Computed values

- Zn₃Cd₂S₄Se (I-4m2, No. 119): MACE-MPA-0 (machine-learned potential) second-order elastic constant C44 32.56 GPa, Poisson's ratio (Voigt–Reuss–Hill average) 0.321, polycrystalline P-wave velocity 4.471 km/s, transverse elastic wave velocity in the polycrystal 2.296 km/s, θD from elastic constants 268.4 K
- Lu2C3N6 (R32): PET-OMAD-S (machine-learned potential) second-order elastic constant C44 27.81 GPa, Poisson's ratio (Voigt–Reuss–Hill average) 0.350, polycrystalline P-wave velocity 4.986 km/s, transverse elastic wave velocity in the polycrystal 2.394 km/s, θD from elastic constants 326.9 K
- Sc3PdAl3Si2 (P-62m): PET-OMAD-S (machine-learned potential) second-order elastic constant C44 81.26 GPa, Poisson's ratio (Voigt–Reuss–Hill average) 0.247, polycrystalline P-wave velocity 6.749 km/s, transverse elastic wave velocity in the polycrystal 3.912 km/s, θD from elastic constants 504.5 K
- LaPtInGa2 (P4/nmm): PET-MAD-S 1.6 (machine-learned potential) second-order elastic constant C44 25.88 GPa, Poisson's ratio (Voigt–Reuss–Hill average) 0.351, polycrystalline P-wave velocity 3.511 km/s, transverse elastic wave velocity in the polycrystal 1.684 km/s, θD from elastic constants 202.7 K
- CuPtRhNb (I-4m2, No. 119): PET-MAD-S 1.6 (machine-learned potential) second-order elastic constant C44 97.19 GPa, Poisson's ratio (Voigt–Reuss–Hill average) 0.328, polycrystalline P-wave velocity 5.022 km/s, transverse elastic wave velocity in the polycrystal 2.539 km/s, θD from elastic constants 347.4 K
- Al₄SbTe₃ (I4/mmm, No. 139): PET-MAD-S 1.6 (machine-learned potential) second-order elastic constant C44 35.82 GPa, frequency of the highest optical mode at Γ in the computed cell 213.5 cm⁻¹, Poisson's ratio (Voigt–Reuss–Hill average) 0.230, polycrystalline P-wave velocity 4.808 km/s, transverse elastic wave velocity in the polycrystal 2.848 km/s, θD from elastic constants 325.0 K
- Sn₂SrGe₂ (P-3m1, No. 164): PET-MAD-S 1.6 (machine-learned potential) second-order elastic constant C44 27.83 GPa, Poisson's ratio (Voigt–Reuss–Hill average) 0.371
- GaMnGe (I4/mmm, No. 139): MACE-MPA-0 (machine-learned potential) second-order elastic constant C44 53.25 GPa, Poisson's ratio (Voigt–Reuss–Hill average) 0.257, polycrystalline P-wave velocity 4.799 km/s, transverse elastic wave velocity in the polycrystal 2.746 km/s, θD from elastic constants 368.5 K
- Al₄RhLa₂Ge₂ (I4/mmm, No. 139): PET-OMAD-S (machine-learned potential) second-order elastic constant C44 20.52 GPa, Poisson's ratio (Voigt–Reuss–Hill average) 0.312, polycrystalline P-wave velocity 4.728 km/s, transverse elastic wave velocity in the polycrystal 2.473 km/s, θD from elastic constants 301.8 K
- BeGeSb₂ (I-42d, No. 122): PET-OMat-S (machine-learned potential) second-order elastic constant C44 39.85 GPa, Poisson's ratio (Voigt–Reuss–Hill average) 0.239, polycrystalline P-wave velocity 4.293 km/s, transverse elastic wave velocity in the polycrystal 2.513 km/s, θD from elastic constants 279.8 K
- Nb₃Ti₄C₃N₄ (I4mm, No. 107): MACE-MPA-0 (machine-learned potential) second-order elastic constant C44 136.5 GPa, Poisson's ratio (Voigt–Reuss–Hill average) 0.259
- Au₄Pd₂Sr (I4/mmm, No. 139): PET-OMat-S (machine-learned potential) second-order elastic constant C44 23.34 GPa, Poisson's ratio (Voigt–Reuss–Hill average) 0.363, polycrystalline P-wave velocity 3.299 km/s, transverse elastic wave velocity in the polycrystal 1.532 km/s, θD from elastic constants 190.2 K
- AlZn₃Sc₄ (R-3m, No. 166): PET-OMAD-S (machine-learned potential) second-order elastic constant C44 37.20 GPa, Poisson's ratio (Voigt–Reuss–Hill average) 0.262, polycrystalline P-wave velocity 5.355 km/s, transverse elastic wave velocity in the polycrystal 3.042 km/s, θD from elastic constants 382.6 K
- Sc₂AsSb (R-3m, No. 166): PET-OMat-S (machine-learned potential) second-order elastic constant C44 55.21 GPa, Poisson's ratio (Voigt–Reuss–Hill average) 0.277, polycrystalline P-wave velocity 4.913 km/s, transverse elastic wave velocity in the polycrystal 2.731 km/s, θD from elastic constants 318.4 K
- AlMg₂NaSe₄ (I-42m, No. 121): WC second-order elastic constant C44 21.06 GPa, frequency of the highest optical mode at Γ in the computed cell 364.1 cm⁻¹, Poisson's ratio (Voigt–Reuss–Hill average) 0.362, polycrystalline P-wave velocity 4.015 km/s, transverse elastic wave velocity in the polycrystal 1.868 km/s, θD from elastic constants 209.7 K
- BiCuAuIn (P3m1, No. 156): PET-MAD-S 1.6 (machine-learned potential) second-order elastic constant C44 27.02 GPa, Poisson's ratio (Voigt–Reuss–Hill average) 0.373, polycrystalline P-wave velocity 3.128 km/s, transverse elastic wave velocity in the polycrystal 1.410 km/s, θD from elastic constants 169.5 K